Computed values

Crystal	Functional	Remark	Adatom–Cu bond length (shortest) at the lowest-barrier diffusion transition state [Å]	Δz from the clean surface's topmost atom, at the saddle point of the hop with the lowest activation energy [Å]	Bader partial charge at the lowest-barrier hop's transition state [e]	abs(μ_spin) on the adatom (Hirshfeld, easiest-hop saddle) [μ_B]
isolated Ni adatom on Cu(111) under 1.5% biaxial compressive strain	r2SCAN+rVV10	functionals disagree on its spin	2.29	1.80	0.12	1.07